HSE06-D3(BJ)//r²SCAN+rVV10 predicts that the reaction Mg-O-H* + Hf(NMe2)4 → Mg-O-Hf(NMe2)3* + HNMe2 (next cycle's ligand exchange; following O-H* + MgCp2 → O-Mg(C5H5)* + CpH and then O-Mg(C5H5)* + H2O → O-Mg(OH)* + CpH; the grafted Mg is bonded to two O and one OH of the surface) on alpha-cristobalite SiO<sub>2</sub> (101) surface, single silanol coverage 4.9 /nm² (surface supercell of 1.63 nm²) (remark: r2SCAN+rVV10 missed its lab check on barriers; a barrierless path may exist; a lower path may exist; the reference surface relaxed to a lower form) has an apparent activation energy (TS relative to the separated reactants) of -1.19 eV, a ΔE‡_rev (adsorbed products) of 1.13 eV and a ΔE‡_overall, largest rise from any state to a subsequent one, desorption step included of 1.19 eV.